| compound | case | method | remark | result |
|---|---|---|---|---|
| reaction Cu(hfac)* + O* → Cu* + CF3C(O)2CHC(CF3)O* on Cu(111) | hfac: hexafluoroacetylacetonate | r²SCAN+rVV10//rev-vdW-DF2 | this method puts whole depositions too far uphill | ΔE of reaction with adsorbates at infinite separation 0.34 eV |
| H₂O* → OH* + H* on N/Ti-terminated TiN(100) | - | optB88-vdW//rev-vdW-DF2 | not checked against measurements | ΔE of reaction with adsorbates at infinite separation -0.23 eV |
| dissociation of adsorbed CH₃CH₂C(O)CHCHCHCH into adsorbed CH₃CHC(O)CHCHCHCH and H on Ir(111) | - | r²SCAN+rVV10//rev-vdW-DF2 | not checked against measurements | ΔE of reaction with adsorbates at infinite separation -0.59 eV |
| scission of SiClF₂* into SiClF* and F* on the (011) face of IrSi terminated by Si (axes b < a < c) | - | rev-vdW-DF2 | not checked against measurements | ΔE of reaction with adsorbates at infinite separation -0.44 eV |
| hydroxylated m-HfO₂(1̄11) with 2.3 terminal and 2.3 bridging OH groups per nm² | reaction O-Hf(NEtMe)3* + O3 → O-Hf(NEtMe)2(NMeCHMe-OOOH)* (oxidant's insertion; following O-H* + Hf(NEtMe)4 → O-Hf(NEtMe)3* + HNEtMe; the grafted Hf is bonded to two O of the surface), 1.31 nm² cell | r²SCAN+rVV10 | not checked against measurements | energy of the product relative to the separated reactants -2.76 eV; ΔE_rxn from the separated reactants to the product, at the most favourable site found -3.13 eV |
| a-SiBCN (8 at.% H, Si₂₈B₂₄N₅₄C₈H₁₀ supercell) | reaction B-C + HF → B-F + H-C of one molecule with one B-C bond, at one 1.61 Å bond picked as typical, with the attacked B bonded to 2 N and 1 C, and the leaving C to 1 B and 3 Si at angles of 102°, 110° and 132° to the bond | r²SCAN on r²SCAN+rVV10 geometries | the same calculation in r2SCAN+rVV10 missed its lab check on reaction energies; the glass is a bond-switching model; this glass's gap and easiest reactions may be those of defects | product-state energy with the free molecule plus empty glass as the zero of energy (negative = more stable) -0.97 eV |
| native oxide of tungsten, modeled as amorphous WO₃ with 4.1 OH per nm² | reaction O-H* + HfCl4 → O-HfCl3* + HCl at a full inhibitor layer of acetic acid (bound by AcOH + OH* → C2H3O2* + H2O; 3.4 per nm²), 1.46 nm² cell | optB88-vdW//r²SCAN+rVV10 | not checked against measurements; one patch of a glass that a learned potential made | energy of the adsorbed products relative to the separated reactants -0.78 eV; ΔE_r for non-interacting reactants going to non-interacting products -0.42 eV |
| Nb(110) with 3.3 Cl per nm² on its terrace | etch step *NbCl4 + *Cl → NbCl5(g) (the Nb is an adatom, and takes Cl from the terrace), 1.23 nm² cell | RPBE//r²SCAN+rVV10 | not checked against measurements | overall reaction energy to the desorbed products 3.97 eV |
| the reaction SiClN(CH3)2* → SiN(CH3)2* + Cl* on Si-terminated MnP-type RhSi(011) (axes b < a < c) | - | r²SCAN+rVV10//rev-vdW-DF2 | not checked against measurements | ΔE of reaction with adsorbates at infinite separation 0.45 eV |
| amorphous SiO₂ with 4.1 OH/nm² | reaction [C4H10O3P]* + Ru(PhEt)(Et-chd) → [C4H10O3P]Ru(PhEt)* + Et-chd (Ru(PhEt)(Et-chd) = (1-ethyl-1,4-cyclohexadiene)(ethylbenzene)ruthenium) at a full inhibitor layer of butylphosphonic acid (bound by BuPO3H2 + OH* → PC4H10O3* + H2O; 3.4 per nm²), less one molecule per cell,, 1.45 nm² cell | rev-vdW-DF2//r²SCAN+rVV10 | not checked against measurements; a spectator ligand has slipped on or left its metal; one patch of a glass that a learned potential made; the separated products may be too high; the slab has a lower form | ΔE_r for non-interacting reactants going to non-interacting products 2.47 eV |
| the reaction SiCl3I* → SiCl2I* + Cl* on Si-terminated NiSi2(111) | - | RPBE//rev-vdW-DF2 | not checked against measurements | ΔE of reaction with adsorbates at infinite separation -0.89 eV |
| the reaction HCl* + O* → OH* + Cl* on Al/Rh-terminated RhAl(110) | - | r²SCAN+rVV10//rev-vdW-DF2 | not checked against measurements | ΔE of reaction with adsorbates at infinite separation -1.33 eV |
| CHCHC(C)O + O → CCHC(C)O + OH reaction with all species adsorbed on Mo(321) | - | rev-vdW-DF2 | not checked against measurements | ΔE of reaction with adsorbates at infinite separation 0.45 eV |
| the reaction Al(N(CH3)2)2(acac)* → Al(N(CH3)2)2* + acac* on Al/Sc-terminated Al3Sc(111) | acac: acetylacetonate | rev-vdW-DF2 | this method puts whole depositions too far uphill | ΔE of reaction with adsorbates at infinite separation -0.01 eV |
| Me-amd* + CH₃OH* → HMe-amd* + CH₃O* on the Ru(101̄5) surface | HMe-amd: N,N'-dimethylacetamidine, Me-amd: N,N'-dimethylacetamidinate | r²SCAN+rVV10//rev-vdW-DF2 | not checked against measurements | ΔE of reaction with adsorbates at infinite separation -0.39 eV |
| β-phase Si₃N₄(0001) covered by 6.0 OH and 6.0 NH per nm² | reaction O-H* + HfCpCl3 → O-Hf(C5H5)Cl2* + HCl (HfCpCl3 = trichloro(cyclopentadienyl)hafnium), 1.50 nm² cell | r²SCAN+rVV10 | not checked against measurements; the gaseous product is hardly bound there; the slab has a lower form | energy of the adsorbed products relative to the separated reactants -0.10 eV |
| bare W(110) slab | reaction phenol → OPh* + H* (by O-H scission), 1.13 nm² cell | rev-vdW-DF2//r²SCAN+rVV10 | not checked against measurements | energy of the adsorbed products relative to the separated reactants -3.74 eV |
| Ni(CO)₄* → Ni(CO)₃* + CO* on Al/Ni-terminated NiAl(110) | - | optB88-vdW//rev-vdW-DF2 | this method puts whole depositions too far uphill | ΔE of reaction with adsorbates at infinite separation -1.49 eV |
| the reaction Al(C2H5)(CH3)* → Al(C2H5)* + CH3* on Al-terminated Al3Ti(110) | - | RPBE//rev-vdW-DF2 | this method puts whole depositions too far uphill | ΔE of reaction with adsorbates at infinite separation -0.05 eV |
| (CH₃)₃CN* → CH₃C(CH₂)(CH₃)N* + H* on the Si-terminated Mo₅Si₃(110) surface | - | optB88-vdW//rev-vdW-DF2 | not checked against measurements | ΔE of reaction with adsorbates at infinite separation 0.08 eV |
| reaction Rh(acac)(CO)2* + O* → Rh(acac)(CO)* + CO2* on Rh(211) | acac: acetylacetonate | r²SCAN+rVV10//rev-vdW-DF2 | this method puts whole depositions too far uphill; the slab's lower magnetic state isn't used | ΔE of reaction with adsorbates at infinite separation 0.21 eV |
| Al(CH₃)₂ClI(a) → Al(CH₃)₂I(a) + Cl(a) on the Al-terminated (001) face of θ-CuAl₂ | - | r²SCAN+rVV10//rev-vdW-DF2 | this method puts whole depositions too far uphill | ΔE of reaction with adsorbates at infinite separation -0.01 eV |
| bare Co(0001) slab | reaction EtOH → OEt* + H* (by O-H scission; EtOH = ethanol), 0.84 nm² cell | RPBE//r²SCAN+rVV10 | not checked against measurements | energy of the adsorbed products relative to the separated reactants -0.36 eV |
| loss of SiI₂ from cyclo[C(CH₂CH₃)(SiI₂)CHCHCHCH](a) to give EtCp(a) + SiI₂(a) on NiSi (Ni/Si-terminated (111) surface) | - | r²SCAN+rVV10//rev-vdW-DF2 | not checked against measurements; the surface itself rearranges; a bond is so stretched that an adsorbate may be little more than its pieces | ΔE of reaction with adsorbates at infinite separation -0.95 eV |